SevenNet-l3i5 (machine-learned potential) predicts that H2SiMoO6 in R-3 (remark: without LO-TO splitting) has a highest zone-center phonon of 1358 cm-1.
MACE-MPA-0 (machine-learned potential) predicts that Zn6S3Se2Te in P3m1 (remark: without LO-TO splitting) has a highest zone-center phonon of 307 cm-1.